α-cristobalite SiO2(101) slab bearing 4.9 single silanols (≡Si-OH) per square nanometer of surface, gain peak (mostly the symmetric C-H stretch of CH3 bonded to Si) in the infrared difference spectrum (after less before, reacting groups only, field normal to the surface, 20 cm-1 line width) of the step O-H* + SiMe3(NMe2) → O-SiMe3* + HNMe2, simulation cell of 1.6 nm² / r2SCAN+rVV10 (remark: not checked against measurements; the product may have lower forms) / gain in integrated IR intensity per cell, taken as that of one line of matching height: 1.3 km/mol